Task: estimate the HSE06 + transition-state theory with a kT/h prefactor result for the SiO2/Si(001) interface with a Si dangling bond backed by two Si and one O (model 3) (0.7 Å into the Si from interface 2, total charge 0, reaction: Si-H + H′2 → Si-H′ + HH′) (remark: one path at one site in one model; the products have a lower arrangement; this method missed its lab check).
Answer: log10 of the zero-point-corrected reverse rate per second (at 125 °C) -4.2 and log10 of the zero-point-corrected reverse rate per second (at 400 °C) 3.0

Q: What does r²SCAN+rVV10 + transition-state theory with a kT/h prefactor give for an O vacancy near the interface of SiO2 on relaxed Si0.5Ge0.5(001) (0.1 Å into the Si0.5Ge0.5 from interface 1, total charge 0, reaction: Si-Si + H2 → Si-H + H-Si) (remark: one path at one site in one model; not checked against measurements)?
A: The log10 of the zero-point-corrected reverse rate per second (at 125 °C) is -7.2 and the log10 of the zero-point-corrected reverse rate per second (at 400 °C) is 1.3.

Q: What does HSE06 + transition-state theory with a kT/h prefactor give for a Si dangling bond (backed by three Si, a centre of the Pb family) near the interface of SiO2/Si0.75Ge0.25(110) strained to Si (0.7 Å into the Si0.75Ge0.25 from interface 2, total charge 0, reaction: Si-H + HF → Si-F + H2) (remark: one path at one site in one model; an end point may not be fully relaxed; the products have a lower arrangement; not checked against measurements)?
A: The log10 of the zero-point-corrected reverse rate per second (at 125 °C) is -2.8 and the log10 of the zero-point-corrected reverse rate per second (at 400 °C) is 3.9.

Task: estimate the HSE06 + transition-state theory with a kT/h prefactor result for an O vacancy near the interface of Al2SiO5 on GaN(0001) (0.8 Å into the amorphous Al2SiO5 from interface 1, the Ga face, (0001), of GaN against Al2SiO5, total charge 0, reaction: the O vacancy + H2 → 2 H on its cations) (remark: one path at one site in one model; not checked against measurements).
Answer: log10 of the zero-point-corrected reverse rate per second (at 125 °C) -1.9 and log10 of the zero-point-corrected reverse rate per second (at 400 °C) 4.4